| Compound | Symmetry | Case | Method | Result |
|---|---|---|---|---|
| perovskite ScLaO3 | - | - | r2SCAN meta-GGA | work of adhesion Wad on Ag(001) (r2SCAN) 0.71 J m⁻²; adhesion-to-cohesion ratio for contact with silver (001) at the r²SCAN level 0.35 |
| Sc2Si2O7 | P2_1/c | - | r2SCAN meta-GGA | work of adhesion Wad on Ag(001) (r2SCAN) 0.26 J m⁻²; specific interfacial energy in contact with silver (001) using the r2SCAN functional 1.83 J m⁻²; adhesion-to-cohesion ratio for contact with silver (001) at the r²SCAN level 0.13 |
| ordered Cd0.2Zn0.8S | I-4 | partner: Ag(001) | r2SCAN meta-GGA | work of adhesion Wad on Ag(001) (r2SCAN) 0.48 J m⁻² |
| Zn3TeS2 | Cc | - | r2SCAN meta-GGA | work of adhesion Wad on Ag(001) (r2SCAN) 0.37 J m⁻²; specific interfacial energy in contact with silver (001) using the r2SCAN functional 0.99 J m⁻²; adhesion-to-cohesion ratio for contact with silver (001) at the r²SCAN level 0.19 |